DFT results

r2SCAN+rVV10 predicts that a Cl atom (in Cl3Si; bonded to Si, and to Pd of the surface) of reacted SiHCl3 (split into Cl3Si (on Pd) and H (on Pd)) on clean Pd(111) (θ = 0.95 nm⁻²) (remark: other products may be lower) has a Cl-Si bond distance of 2.23 angstrom, a d(Cl–Pd_surf) of 2.52 angstrom and a Δz above the uppermost heavy atom of the adsorbate-free surface of 2.5 angstrom.
r2SCAN+rVV10 predicts that a Cl atom (bonded to Si, and to Cu of the surface) of intact adsorbed SiMe3Cl on clean Cu(100) (θ = 0.99 nm⁻²) has a Cl-Si bond distance of 2.12 angstrom, a d(Cl–Cu_surf) of 2.55 angstrom and a Δz above the uppermost heavy atom of the adsorbate-free surface of 2.6 angstrom.